DFT results

With DFT (r2SCAN), we obtain for NaCmGe38Se8S32 [P-1, no. 2] a density of 4.45 g/cm³, a decomposition energy ΔE_d (compound minus competing phases) of 140 meV per atom and a cohesive energy (E_coh) of 3.57 eV/atom.
Calculations on the cadmium zinc oxide CdZn3O4 [R3m, no. 160] with r2SCAN+rVV10 yield a heat of formation of -1.53 eV/atom.
Calculations on the cesium praseodymium magnesium telluride CsPrMgTe3 [Cmcm, no. 63] with hybrid DFT (HSE06) (remark: 4f levels left out) yield a computed direct band gap of 2.41 eV.
With DFT (r2SCAN), we obtain for the copper beryllium hydride Cu16Be16H [I4/mmm, no. 139] (no spin) a heat of formation of -0.08 eV/atom.
Calculations on the zirconium antimonide ZrSb3 [Pmc21, no. 26] with r2SCAN+D4 yield a shear modulus of 26 GPa and a modulus of elasticity in tension of 69 GPa.
With DFT (r2SCAN), we obtain for Ti2Si2PSe [P21/m, no. 11] a shear modulus of 90 GPa and a modulus of elasticity in tension of 220 GPa.
With r2SCAN+rVV10, we obtain for Se8S [C2, no. 5] a shear modulus of 11 GPa and a modulus of elasticity in tension of 27 GPa.
Calculations on Ti2Pt3AuAl14 intermetallic [I4/mmm, no. 139] with DFT (r2SCAN) yield a cell volume per atom of 16.7 A^3/atom.
With hybrid DFT (HSE06), we obtain for the barium bismuth iodide Ba5BiI5 [C2/m, no. 12] a computed energy band gap of 0.00 eV.
Calculations on the holmium iridium phosphide HoIr2P2 [P-3m1, no. 164] with DFT (r2SCAN) yield a density of 11.92 g/cm³ and a Fermi-level density of states of 0.451 per eV per atom.
With r2SCAN+rVV10, we obtain for Cu2MgSiTe4 [I-42m, no. 121] a K_0 of 55 GPa.
With an optimally tuned hybrid with spin-orbit coupling, we obtain for TiGe3O8 [C2/m, no. 12] a computed energy band gap of 4.23 eV.
With r2SCAN+rVV10, we obtain for NbMoTe3I [Pmmn, no. 59] a total magnetic moment per atom of 0.00 μB/atom.
With DFT (r2SCAN), we obtain for Mn2NiPd5 [Cmmm] a density of 10.14 g/cm³, a decomposition energy ΔE_d (compound minus competing phases) of 32 meV per atom, a cohesive energy (E_coh) of 4.27 eV/atom and a Fermi-level density of states of 0.64 per eV per atom.
With DFT (r2SCAN), we obtain for the cesium lithium molybdenum selenide Cs3LiMo6Se8 [P-1, no. 2] a heat of formation of -0.88 eV/atom.
With hybrid DFT (HSE06), we obtain for the gold vanadium molybdenum oxide AuV13Mo14O77 [R3, no. 146] a computed band-gap energy (incl. SOC) of 2.34 eV.